DFT results

InNa5Se2S2 (space group P21), -0.5% uniaxial strain along [001] / DFT-PBEsol / theoretical minimum vertical band gap 1.695 eV
lithium iron arsenide (space group P4/nmm), spins ferromagnetic / DFT (r2SCAN) / DOS near E_F (about ±0.4 eV) 0.552 states/eV per atom / spin polarization P close to the Fermi level -1.00 % / maximum local spin moment 2.266 μ_B